Computed values

Q: What does r2SCAN+U give for CoUO$_{4}$ (Imma)?
A: The computed lowest direct bandgap is 1.50 eV.

Task: estimate the HSE06 hybrid DFT result for CuSi$_{2}$N$_{3}$ (Imm2).
Answer: computed lowest direct bandgap 3.40 eV

Task: estimate the HSE06 hybrid DFT result for ScAlCO (P6$_{3}$mc).
Answer: computed lowest direct bandgap 3.46 eV

Task: estimate the r2SCAN+U+rVV10 result for cubic KMnCl$_{3}$.
Answer: computed lowest direct bandgap 4.84 eV